DFT results

When the removal of one surface atom as SiF4(g) on H-passivated Si(110) (one H per top Si atom) in which 9.6 H/nm² have been swapped for F (1.25 nm² cell) is calculated with rev-vdW-DF2//r²SCAN+rVV10 (remark: not checked against measurements; an upper bound), the removal energy of the most easily removed site found, with surface species providing any ligands is 2.65 eV.